Calculations on B3 beryllium selenide with PBEsol yield a hole mass (harmonic mean over directions) of 0.351 m_e, a shear modulus (Hill average) of 54.16 GPa, a Young's modulus (Hill average) of 132.8 GPa, an elastic constant C11 of 132.5 GPa and an elastic constant C12 of 54.80 GPa.